Calculated properties

1. Zr2CS MAX phase [P63/mmc], ion: S, by: vacancy, directions: 1: a learned potential (on structures that it relaxed and DFT didn't) activation energy for sulfur migration by the vacancy mechanism along the most favourable path, from a machine-learned interatomic potential 2.92 eV